DFT results

MgLaCu₂ (Fm-3m, No. 225), +3.6% biaxial strain in the (111) plane, other dimensions held by r2SCAN-L (remark: doubtful) -> strain energy 14.50 meV atom⁻¹
SiGe (P4₃22, No. 95), -1.2% uniaxial strain along [001] by WC -> strain energy 0.968 meV atom⁻¹, uniaxial tensile stress (negative in compression) -1.197 GPa
thortveitite (Sc₂Si₂O₇), +2.4% biaxial strain in the (001) plane, other dimensions held by DFT (r2SCAN) -> strain energy 15.21 meV atom⁻¹, mean biaxial stress (tension positive) 8.400 GPa
AuPS₂ (Pm, No. 6), +2% biaxial strain in the (100) plane, other dimensions held by vdW-DF2 -> strain energy 6.102 meV atom⁻¹, mean biaxial stress (tension positive) 1.938 GPa
NaAg₂ScCl₆ (R-3, No. 148), +2% uniaxial strain along [1-100] by DFT (PBEsol) -> strain energy 0.750 meV atom⁻¹, uniaxial tensile stress (negative in compression) 0.518 GPa
Ga₂Al₃P₃As₂ (R3m, No. 160), +1% biaxial strain in the (0001) plane, other dimensions held by MACE-MPA-0 (machine-learned potential) -> strain energy 2.777 meV atom⁻¹, mean biaxial stress (tension positive) 1.995 GPa
GeSi3C4 (P-4m2), +3% uniaxial strain along [001], other dimensions held by DFT (PBEsol) -> strain energy 10.94 meV atom⁻¹, uniaxial tensile stress (negative in compression) 10.84 GPa
pyrite-type SnO₂ (Pa-3, No. 205), +0.75% shear strain between [110] and [001] by rigid-ion Morse (force field) -> strain energy 0.238 meV atom⁻¹, shearing stress (τ) 0.914 GPa
Al₂BP₂As (P3m1, No. 156), -0.5% biaxial strain in the (0001) plane by DFT-LDA -> strain energy 0.584 meV atom⁻¹, mean biaxial stress (tension positive) -1.024 GPa
Mn2CoSn (F-43m), +2.4% uniaxial strain along [111] by MACE-MPA-0 (machine-learned potential) -> strain energy 5.519 meV atom⁻¹, uniaxial tensile stress (negative in compression) 5.172 GPa
Cs2ZnF5 (P4/mmm), +1% biaxial strain in the (001) plane by MS-PBEl -> strain energy 0.032 meV atom⁻¹, mean biaxial stress (tension positive) 0.239 GPa
GaAl₃N₄ (P3m1, No. 156), -0.75% uniaxial strain along [0001] by DFT (PBEsol) -> strain energy 0.672 meV atom⁻¹, uniaxial tensile stress (negative in compression) -2.434 GPa